First-principles data

RPBE gives Rh-site P at the [1-10] symmetric tilt Σ3 (112) grain boundary in CsCl-type RhAl (one solute atom per 0.87 nm²) (remark: not checked against measurements) a minimum segregation energy over all sites, relative to a substitutional site in bulk RhAl (negative if bound) of -1.17 eV.